Computed values

Formula & Space group & Case & Method & Remark & Isotropic ²⁷Al hyperfine coupling a [MHz] & Axial ²⁷Al hyperfine coupling b (A∥ = a + 2b) [MHz] \\
\hline
wurtzite AlN & P63mc & C on N's site next to Ga on Al's site, charge 0, spin 1/2, about C1 symmetry, nucleus: Al with 3 N at 1.87 to 1.89 Å and 1 C at 2.04 Å, 2.04 Å from the atom with the most spin & PBEsol on HSE06 geometries & the isotropic part lacks core polarization & 44.6 & 15.7 \\